First-principles data

Q: What does r2SCAN+rVV10 give for the reaction O-H* + MoCl5 → O-MoCl4* + HCl at a full inhibitor layer of ethanol (bound by EtOH + OH* → C2H5O* + H2O; 3.4 per nm²) on amorphous SiO2 with 4.1×10¹⁴ OH/cm² (slab cell with a surface area of 1.45 nm²) (remark: one patch of a glass that a learned potential made; the slab has a lower form)?
A: The d(H–Cl) of the reacting pair at the TS is 1.46 angstrom, the d(Mo–O) of the reacting pair at the TS is 2.03 angstrom, the d(O–H) of the reacting pair at the TS is 1.33 angstrom and the d(Mo–Cl) of the reacting pair at the TS is 2.60 angstrom.

Task: estimate the r2SCAN+rVV10 result for the reaction O-H* + MoO2Cl2 → O-MoO2Cl* + HCl at a full inhibitor layer of iodoethane (bound by EtI + H* → C2H5* + HI; 4.5 per nm²) on amorphous Al2O3 with 7.2×10¹⁴ OH/cm² (slab cell with a surface area of 1.11 nm²) (remark: an unconfirmed saddle; one patch of a glass that a learned potential made; the slab has a lower form).
Answer: d(H–Cl) of the reacting pair at the TS 1.56 angstrom, d(Mo–O) of the reacting pair at the TS 2.30 angstrom, d(O–H) of the reacting pair at the TS 1.20 angstrom and d(Mo–Cl) of the reacting pair at the TS 3.07 angstrom

Q: What does r2SCAN+rVV10 give for the reaction O-H* + MoCl5 → O-MoCl4* + HCl at a full inhibitor layer of acetylacetone (enol) (bound by Hacac + OH* → C5H7O2* + H2O; 2.0 per nm²) on amorphous TiO2 with 4.1×10¹⁴ OH/cm² (slab cell with a surface area of 1.46 nm²) (remark: one patch of a glass that a learned potential made)?
A: The d(H–Cl) of the reacting pair at the TS is 1.47 angstrom, the d(Mo–O) of the reacting pair at the TS is 1.86 angstrom, the d(O–H) of the reacting pair at the TS is 1.32 angstrom and the d(Mo–Cl) of the reacting pair at the TS is 2.76 angstrom.

Task: estimate the r2SCAN+rVV10 result for the reaction O-H* + MoCl5 → O-MoCl4* + HCl at a full inhibitor layer of bis(dimethylamino)dimethylsilane (bound by SiMe2(NMe2)2 + H* → SiC4H12N* + C2H7N; 3.1 per nm²), less one molecule per cell, on amorphous Ta2O5 with 4.7 OH per nm² (1.27 nm² cell) (remark: an unconfirmed saddle; one patch of a glass that a learned potential made; other bonds change too; the slab has a lower form).
Answer: d(H–Cl) of the reacting pair at the TS 1.42 angstrom, d(Mo–O) of the reacting pair at the TS 1.91 angstrom, d(O–H) of the reacting pair at the TS 1.41 angstrom and d(Mo–Cl) of the reacting pair at the TS 2.72 angstrom

Q: What does r2SCAN+rVV10 give for the reaction O-H* + HfCp2Cl2 → O-Hf(C5H5)2Cl* + HCl (HfCp2Cl2 = dichlorobis(cyclopentadienyl)hafnium) at a full inhibitor layer of (dimethylamino)trimethylsilane (bound by SiMe3(NMe2) + H* → SiC3H9* + C2H7N; 2.5 per nm²) on amorphous HfO2 with 6.7×10¹⁴ OH/cm² (slab cell with a surface area of 1.19 nm²) (remark: one patch of a glass that a learned potential made)?
A: The d(H–Cl) of the reacting pair at the TS is 2.23 angstrom, the d(Hf–O) of the reacting pair at the TS is 3.10 angstrom, the d(O–H) of the reacting pair at the TS is 0.97 angstrom and the d(Hf–Cl) of the reacting pair at the TS is 2.51 angstrom.

Q: What does r2SCAN+rVV10 give for the reaction O-H* + MoCl5 → O-MoCl4* + HCl at a full inhibitor layer of acetic acid (bound by AcOH + OH* → C2H3O2* + H2O; 5.6 per nm²), less one molecule per cell, on model native oxide of Cu: Cu2O(100), bridging OH coverage 5.6 per nm² (slab cell with a surface area of 1.43 nm²) (remark: an unconfirmed saddle)?
A: The d(H–Cl) of the reacting pair at the TS is 1.39 angstrom, the d(Mo–O) of the reacting pair at the TS is 1.97 angstrom, the d(O–H) of the reacting pair at the TS is 1.55 angstrom and the d(Mo–Cl) of the reacting pair at the TS is 2.57 angstrom.

Q: What does r2SCAN+rVV10 give for the reaction O-H* + MoCl5 → O-MoCl4* + HCl at a full inhibitor layer of acetic acid (bound by AcOH + OH* → C2H3O2* + H2O; 4.5 per nm²), less one molecule per cell, on hydroxylated monoclinic ZrO2(-111) with 4.5 bridging OH nm⁻² (slab cell with a surface area of 1.33 nm²) (remark: an unconfirmed saddle)?
A: The d(H–Cl) of the reacting pair at the TS is 2.08 angstrom, the d(Mo–O) of the reacting pair at the TS is 1.96 angstrom, the d(O–H) of the reacting pair at the TS is 1.01 angstrom and the d(Mo–Cl) of the reacting pair at the TS is 3.69 angstrom.